Calculated properties

According to r²SCAN with HSE06 band edges, hydrogen at an interstitial site in tetragonal scheelite BiO<sub>4</sub>V has a ZPL energy for hole capture by the 0 charge state of 2.43 eV, a d<sub>FC</sub> (hole capture, initial charge state 0) of 0.86 eV, an average phonon energy for hole capture in charge state 0 of 76 meV, a lower limit on the Huang–Rhys factor for hole capture by a center of charge 0 of 11.3, a classical NMP hole-capture barrier (initial charge state 0) of 0.72 eV and a photoluminescence peak energy for radiative recombination of a valence-band hole with the defect in charge state 0 of 1.57 eV. At the hybrid DFT (HSE06) level, aluminum substituting for gallium neighboring a gallium interstitial in hexagonal GaN (remark: Al_Ga–Ga_i(+3) has rearranged away from the named sites) shows a binding energy (E<sub>F</sub> at the VBM, positive means attraction) of 0.54 eV and a binding energy (E<sub>F</sub> at midgap, positive means attraction) of 0.54 eV. At the r²SCAN with HSE06 band edges level, lithium substituting for zinc in P<sub>2</sub>S<sub>6</sub>Zn (C2/c) (remark: further charges may be stable) shows a ZPL energy for electron capture by the 0 charge state of 2.38 eV, a relaxation energy for electron capture in charge state 0 of 0.68 eV, an avg. phonon energy (e⁻ capture at q = 0) of 37 meV, a S (Huang–Rhys, lower bound) for e⁻ capture at q = 0 of 18.5, a classical ΔE<sub>b</sub> for nonradiative electron capture at charge 0 of 1.07 eV and an emission peak energy for radiative electron capture in charge state 0 of 1.70 eV. At the r²SCAN+rVV10 level, the (10-11) facet of AlCs<sub>6</sub>K<sub>3</sub>Sb<sub>4</sub> (P6<sub>3</sub>/mmc) (terminated by half a layer of K over half a layer of Sb, half a layer of K and Cs, from the bulk band edges) shows an EA of 1.4 eV. According to DFT (r2SCAN), a randomly mixed alloy of (La<sub>x</sub>Bi<sub>1−x</sub>)<sub>2</sub>Sn<sub>2</sub>O<sub>7</sub> (x = 0.35) (Fd-3m) (remark: The cell didn't keep the structure that is given, since the atoms of one kind of site moved 0.31 Å together, so its values are those of a distorted form) has a mean La–O bond distance in the given structure of 2.56 Å and a mean Bi–O bond distance in the given structure of 2.59 Å. At the r²SCAN with HSE06 band edges level, hydrogen at an interstitial site in O<sub>2</sub>Ti-II (Pbcn) (remark: further charges may be stable) shows a ZPL energy for hole capture by the 0 charge state of 3.76 eV, a d<sub>FC</sub> (hole capture, initial charge state 0) of 0.67 eV, an average phonon energy for hole capture in charge state 0 of 82 meV, a lower limit on the Huang–Rhys factor for hole capture by a center of charge 0 of 8.2, a classical NMP hole-capture barrier (initial charge state 0) of 3.54 eV and a photoluminescence peak energy for radiative recombination of a valence-band hole with the defect in charge state 0 of 3.09 eV. At the DFT (r2SCAN) level, a neutral copper vacancy defect in CuSiZr (Pnma) (Cu-rich) shows an E<sub>form</sub> of 1.4 eV. At the DFT (r2SCAN) level, the (100) surface of CdRh2O4 (Fd-3m) (ending in half a plane of Cd over 2 O, from the bulk band edges) shows an ionization energy of 4.6 eV. At the DFT (r2SCAN) level, the (0001) facet of Ir<sub>3</sub>LaSi<sub>7</sub> (R-3c) (terminated by half a layer of La over 3 Si) shows an outward displacement of the outermost La atoms relative to the slab centre of -0.01 Å. According to r²SCAN+U, a neutral vanadium vacancy defect in O<sub>3</sub>V<sub>2</sub> (Iba2) (site 8c at 0.22 0.25 0.03, V-rich) has an E<sub>form</sub> of 4.1 eV. According to r²SCAN+rVV10, the (101) facet of AgInMg<sub>2</sub>Se<sub>4</sub> (I-42m) (terminated by half a layer of Ag over Se) has a position of filled surface states above the valence band edge of 0.33 eV and an azimuthally averaged tensile surface stress of 0.0 N/m. According to DFT (r2SCAN), aluminum substituting for zinc neighboring lithium substituting for zinc in wurtzite OZn (remark: Li_Zn probably holds its hole too weakly here) has a binding energy ((Al<sub>Zn</sub>–Li<sub>Zn</sub>)<sup>0</sup> formed from Al<sub>Zn</sub><sup>1+</sup> + Li<sub>Zn</sub><sup>1-</sup>, positive means attraction) of 0.53 eV.